Computed values

| Crystal | Space group | Case | Method | Remark | Largest shift of a host atom [Å] |
|---|---|---|---|---|---|
| FeMnScB2 | #119 | neutral vacancy on the B sublattice (V_B), supercell of 25 atoms | PBEsol | - | 0.339 |
| Pt12W | #204 | neutral interstitial C (C_i), supercell of 26 atoms | r²SCAN | - | 0.096 |
| Cu2BaSi | #59 | neutral Cu self-interstitial (Cu_i), supercell of 32 atoms | r²SCAN | - | 0.716 |
| BeH2 | I-42d | neutral F interstitial, 48-atom cell | r²SCAN | - | 2.587 |
| Al2Ga5As5Sb2 | #1 | neutral As self-interstitial (As_i), supercell of 28 atoms | r²SCAN | - | 1.230 |
| Ta3ZrC4 | #166 | neutral interstitial O (O_i), supercell of 32 atoms | r²SCAN | - | 0.213 |
| Ba3Ru4Ga4 | I-42m | neutral Ga interstitial, 33-atom cell | r²SCAN | - | 0.773 |
| TeI4 | P-1 | neutral Li interstitial, 30-atom cell | rVV10 | - | 0.149 |
| RhMgSi2 | #63 | neutral interstitial N (N_i), supercell of 32 atoms | r²SCAN | - | 0.354 |
| Sr3Bi2 (tristrontium dibismuthide) | #167 | neutral interstitial Xe (Xe_i), supercell of 30 atoms | r²SCAN | - | 0.495 |
| Ti11Sb5 | #5 | neutral interstitial B (B_i), supercell of 32 atoms | r²SCAN | - | 0.419 |
| Cr5NaSe8 | #12 | neutral vacancy on the Se sublattice (V_Se) (site 4 of 4), supercell of 28 atoms | r²SCAN | doubtful: the cells may differ in a second way, such as a distortion that only some of them made, so their differences needn't come from the stated change | 1.033 |
| ordered Sn0.5Ge6.5C | #8 | neutral vacancy on the Ge sublattice (V_Ge) (site 13 of 13), supercell of 48 atoms | r²SCAN | - | 2.291 |
| Y6ScGaN8 | P2/m | neutral Li interstitial, 32-atom cell | r²SCAN | doubtful: a reported test of magnetic order or of stability may not show what is said of it | 1.018 |
| Al7GaP7As | #8 | neutral interstitial Li (Li_i), supercell of 32 atoms | r²SCAN | - | 0.068 |
| Nb2HfK3O9 | #164 | neutral Nb self-interstitial (Nb_i), supercell of 30 atoms | r²SCAN | - | 0.945 |
| CuIr2Sr2Si3 | #38 | neutral interstitial O (O_i), supercell of 32 atoms | r²SCAN | - | 0.259 |
| GaCuTi4N2 | #187 | neutral Cu self-interstitial (Cu_i), supercell of 32 atoms | r²SCAN | doubtful: the result may have an error that comes from the set-up or the analysis | 1.654 |
| Cu2GeTe3 | Cc | neutral H interstitial, 36-atom cell | r²SCAN | - | 0.626 |
| Rh4InLiO8 | #216 | neutral interstitial F (F_i), supercell of 28 atoms | r²SCAN | - | 0.127 |
| AlPd14Hf | #123 | neutral interstitial C (C_i), supercell of 32 atoms | r²SCAN | - | 0.065 |
| Sn2Pb3SSe4 | #139 | neutral vacancy on the Pb sublattice (V_Pb) (next to 4 S and 2 Se), supercell of 30 atoms | r²SCAN | - | 0.261 |
| Ta3Cr | P4/mmm | neutral B interstitial, 32-atom cell | r²SCAN | - | 0.308 |
| ordered Mg0.25Zn0.75Rh | #166 | neutral Rh on the Mg site (Rh_Mg), supercell of 32 atoms | r²SCAN | - | 0.042 |